DFT results

Within r²SCAN+rVV10, monoclinic PbB2SO2F2 (space group Cm) is found to have a mass density of 5.504 g cm⁻³, an avg. NN distance rNN of 1.645 Å, a lattice parameter a of 4.551 Å, a lattice constant b of 9.240 Å, a lattice parameter c of 4.781 Å and a lattice parameter β (conventional cell) of 96.73 degrees. rhombohedral Al4BAs5 (space group R3m) was studied in r2SCAN, where its mass density equals 3.875 g cm⁻³, its avg. NN distance rNN equals 2.342 Å, its lattice parameter a equals 3.901 Å, its lattice parameter c equals 48.13 Å and its mean distance between the aluminum site and the 4 closest atoms equals 2.426 Å. trigonal LiTlZrF6 (space group P312) was studied in r2SCAN, where its mass density equals 4.506 g cm⁻³, its avg. NN distance rNN equals 2.108 Å, its lattice parameter a equals 5.414 Å, its lattice parameter c equals 6.047 Å and its mean distance between the zirconium site and the 6 closest atoms equals 2.017 Å. tetragonal K2MnCl5Br (space group I4mm) was studied in HSE06, where its mass density equals 2.623 g cm⁻³, its avg. NN distance rNN equals 2.571 Å, its lattice parameter a equals 7.035 Å, its lattice parameter c equals 9.985 Å and its mean distance between the potassium site and the 12 closest atoms equals 3.527 Å. Ba2RuZnN (space group P4/mmm) was studied in PBEsol, where its mass density equals 6.263 g cm⁻³, its avg. NN distance rNN equals 2.566 Å, its lattice parameter a equals 5.646 Å, its lattice parameter c equals 3.786 Å and its mean distance between the ruthenium site and the 2 closest atoms equals 1.893 Å. Within r2SCAN, monoclinic CrIr3 (space group P2/m) (remark: not the ground state) is found to have a mass density of 18.77 g cm⁻³, an avg. NN distance rNN of 2.692 Å, a lattice parameter a of 4.645 Å, a lattice constant b of 2.721 Å, a lattice parameter c of 4.653 Å and a lattice parameter β (conventional cell) of 109.0 degrees. Within r2SCAN, Ca2SeTe (space group P4/mmm) is found to have a mass density of 4.044 g cm⁻³, an avg. NN distance rNN of 3.087 Å, a lattice parameter a of 4.366 Å, a lattice parameter c of 6.175 Å and a mean distance between the calcium site and the 6 closest atoms of 3.088 Å. trigonal Pt2CuAl2 (space group P3m1) was studied in r2SCAN, where its mass density equals 10.79 g cm⁻³, its avg. NN distance rNN equals 2.489 Å, its lattice parameter a equals 4.171 Å, its lattice parameter c equals 5.183 Å and its mean distance between the platinum site and the 11 closest atoms equals 2.676 Å. CrZrCN (space group R3m) was studied in r2SCAN (remark: not the ground state), where its mass density equals 6.441 g cm⁻³, its avg. NN distance rNN equals 2.179 Å, its lattice parameter a equals 3.190 Å, its lattice parameter c equals 14.85 Å and its mean distance between the chromium site and the 6 closest atoms equals 2.176 Å. Ti5Rh4Al (space group P4/mmm) was studied in r2SCAN, where its mass density equals 7.514 g cm⁻³, its avg. NN distance rNN equals 2.676 Å, its lattice parameter a equals 3.192 Å, its lattice parameter c equals 14.70 Å and its mean distance between the rhodium site and the 8 closest atoms equals 2.683 Å. Within r2SCAN, Sr3Lu2Ag2O5Se2 (space group I4/mmm) is found to have a mass density of 6.920 g cm⁻³, an avg. NN distance rNN of 2.437 Å, a lattice parameter a of 4.277 Å, a lattice parameter c of 27.99 Å and a mean distance between the lutetium site and the 5 closest atoms of 2.139 Å. monoclinic Ga2AlB2N5 (space group Cm) was studied in r2SCAN, where its mass density equals 4.857 g cm⁻³, its avg. NN distance rNN equals 1.681 Å, its lattice parameter a equals 15.37 Å, its lattice constant b equals 2.925 Å, its lattice parameter c equals 4.070 Å and its lattice parameter β (conventional cell) equals 105.3 degrees.